crystal; space group; system; functional; remark; result
rock-salt CrN (3 1 1) surface; -; terminated by a half-occupied layer of N, with Cr beneath; DFT-r2SCAN; -; "occupied surface-state energy relative to the VBM 0.20 eV; isotropic surface stress f (tensile positive) 2.0 N/m"
tetragonal SrZnSbF (1 0 1) surface; P4/nmm, No. 129; Sr-terminated, with ZnF beneath; DFT-r2SCAN; -; "occupied surface-state energy relative to the VBM 0.16 eV; isotropic surface stress f (tensile positive) 0.1 N/m"
trigonal Rb2PtC2 (11-20) surface; P-3m1, No. 164; Rb2PtC2-terminated, with Rb2PtC2 beneath; DFT-r2SCAN; -; "occupied surface-state energy relative to the VBM 0.48 eV; isotropic surface stress f (tensile positive) 0.0 N/m"
monoclinic Sm2Ta2O7Cl2 (0 1 0) surface; C2/m, No. 12; Sm2Ta2O7Cl2-terminated, with Sm2Ta2O7Cl2 beneath; DFT-r2SCAN; 4f levels left out; "occupied surface-state energy relative to the VBM 0.28 eV; empty surface state depth below E_C 0.35 eV; isotropic surface stress f (tensile positive) 1.4 N/m"
orthorhombic K3NbS4 (0 1 1) surface; Pnma, No. 62; S-terminated, with S beneath; r2SCAN+rVV10; -; "occupied surface-state energy relative to the VBM 0.28 eV; isotropic surface stress f (tensile positive) 0.2 N/m"
cubic NaSbF6 (1 1 1) surface; Fm-3m, No. 225; terminated by a half-occupied layer of Na, with 3 F beneath; DFT-r2SCAN; -; "occupied surface-state energy relative to the VBM 0.22 eV; isotropic surface stress f (tensile positive) -0.1 N/m"
orthorhombic CoPSe (0 0 1) surface; Pbca, No. 61; Se-terminated, with Co beneath; DFT-r2SCAN; -; "occupied surface-state energy relative to the VBM 0.19 eV; empty surface state depth below E_C 0.15 eV; isotropic surface stress f (tensile positive) 0.3 N/m"
monoclinic GaV2O5 (0 0 1) surface; C2/c, No. 15; terminated by a half-occupied layer of V, with O beneath; r2SCAN+U; -; "occupied surface-state energy relative to the VBM 0.37 eV; isotropic surface stress f (tensile positive) -0.6 N/m"